Computed values

We ran HISS on O_i in low-density a-InGaZnO4 (ρ = 4.75 g/cm³) (site forming a peroxide in charge state 0, one O bonded to Zn (2.01 Å) and In (2.25 Å), the other to Ga (1.90 Å) and In (2.27 Å)) (remark: a learned potential made the glass; not checked against measurements, and a related check on crystals missed; a single hole may be bound too weakly; one site in one model; includes a lasting rearrangement of the glass; a lower form of another sort isn't counted) and found that its effective U of the defect is -0.73 eV.